DFT results

Within DFT (PBE), Mg₄PTe₂Br in Pmm2 is found to have a density of 3.056 g/cm³, a mean distance to the nearest neighbour of 2.591 Å, a lattice constant a of 4.473 Å, a lattice constant b of 9.094 Å, a lattice constant c of 6.189 Å and a mean distance from the Mg site to its first shell of neighbours of 2.600 Å.
Within DFT (PBEsol), HfSi₃O₈ in C2 is found to have a density of 3.007 g/cm³, a mean distance to the nearest neighbour of 1.647 Å, a lattice constant a of 7.503 Å, a lattice constant b of 7.627 Å, a lattice constant c of 7.541 Å and a β of the conventional cell of 90.03 °.
Sr₂HfNbO₆ in P4/mmm was studied in DFT (PBEsol), where its density equals 6.738 g/cm³, its mean distance to the nearest neighbour equals 2.185 Å, its lattice constant a equals 5.740 Å, its lattice constant c equals 4.058 Å and its mean distance from the Nb site to its 6 nearest neighbours equals 2.013 Å.
Within DFT (r2SCAN), PbSrTi₂O₆ in Fm-3m (uniaxial [001] strain of -1%) is found to have a density of 6.702 g/cm³, a mean distance to the nearest neighbour of 2.118 Å, a shortest distance from Sr to its first shell of neighbours of 2.767 Å, a longest distance from Sr to its first shell of neighbours of 2.784 Å and a mean transverse strain of 0.267 %.
MoPdGe₂ in P2₁ was studied in DFT (PBEsol), where its density equals 9.539 g/cm³, its mean distance to the nearest neighbour equals 2.527 Å, its lattice constant a equals 4.937 Å, its lattice constant b equals 4.849 Å, its lattice constant c equals 5.058 Å and its β of the conventional cell equals 91.88 °.
Zr3Se4Te2 in P-3m1 was studied in PBE+D3(BJ), where its density equals 6.145 g/cm³, its mean distance to the nearest neighbour equals 2.748 Å, its lattice constant a equals 3.760 Å and its mean distance from the Zr site to its 6 nearest neighbours equals 2.749 Å.
2H-zinc sulphide was studied in DFT (PBE), where its density equals 4.005 g/cm³, its mean distance to the nearest neighbour equals 2.357 Å, its lattice constant a equals 3.846 Å, its lattice constant c equals 6.307 Å and its mean distance from the S site to its 4 nearest neighbours equals 2.359 Å. As measured, it has a density of 4.09 g/cm³ (wurtzite 2H, X-ray density) and a = 3.82, c = 6.238 Å (wurtzite).
Li₂Co₃TaO₈ in R-3m was studied in DFT (PBEsol), where its density equals 6.225 g/cm³, its mean distance to the nearest neighbour equals 1.907 Å, its lattice constant a equals 5.770 Å, its lattice constant c equals 13.87 Å and its mean distance from the Ta site to its 6 nearest neighbours equals 1.995 Å.
Within rVV10, tin monoxide in Pmn2₁ is found to have a density of 5.677 g/cm³, a mean distance to the nearest neighbour of 2.167 Å, a lattice constant a of 3.409 Å, a lattice constant b of 5.886 Å, a lattice constant c of 3.927 Å and a shortest distance from Sn to another atom of 2.167 Å. When SnO (tetragonal, P4/nmm) is measured, the density is 6.446 g/cm³.
α-manganese(II) sulfate (ferromagnetic (001) planes stacked antiferromagnetically) was studied in DFT (r2SCAN), where its density equals 3.485 g/cm³ and its mean distance to the nearest neighbour equals 1.577 Å. Experiment gives MnSO4 (α, Cmcm) a density of 3.46 g/cm³ (X-ray density, from lattice constants).
Within PBE+D3(BJ), HfReS2Se2 in P-6m2 is found to have a density of 7.893 g/cm³, a mean distance to the nearest neighbour of 2.530 Å, a lattice constant a of 3.425 Å, a lattice constant c of 12.15 Å and a mean distance from the Hf site to its 6 nearest neighbours of 2.633 Å.
Within rev-vdW-DF2, GeSc4Te7 in P-3m1 is found to have a density of 5.434 g/cm³, a mean distance to the nearest neighbour of 2.888 Å, a lattice constant a of 4.129 Å, a lattice constant c of 23.71 Å and a mean distance from the Sc site to its 6 nearest neighbours of 2.942 Å.
Within DFT (PBEsol), Mg₃Pb₃S₄Se₂ in Cm is found to have a density of 6.001 g/cm³, a mean distance to the nearest neighbour of 2.710 Å, a lattice constant a of 13.24 Å, a lattice constant b of 3.936 Å, a lattice constant c of 11.45 Å and a β of the conventional cell of 114.5 °.
Within rev-vdW-DF2, GeSb2Te4 in R3m is found to have a density of 6.287 g/cm³, a mean distance to the nearest neighbour of 2.992 Å, a lattice constant a of 4.281 Å, a lattice constant c of 41.27 Å and a shortest distance from Ge to another atom of 2.851 Å. Experimentally, GeSb2Te4 (stable, layered, R-3m) has a density of 6.467 g/cm³ (calculated from lattice parameters).
Within DFT (PBE), rutile-type zirconium dioxide is found to have a density of 5.259 g/cm³, a mean distance to the nearest neighbour of 2.110 Å, a lattice constant a of 4.889 Å, a lattice constant c of 3.256 Å and a shortest distance from Zr to another atom of 2.110 Å. Experiment gives ZrO2 (phase not stated) a density of 6.1 g/cm³ (structural zirconia ceramic).
bcc bismuth was studied in DFT (r2SCAN), where its density equals 11.14 g/cm³, its mean distance to the nearest neighbour equals 3.433 Å, its lattice constant a equals 3.965 Å and its mean distance from the Bi site to its 8 nearest neighbours equals 3.433 Å. As measured, Bi (A7, R-3m) has a density of 9.8 g/cm³ (293 K).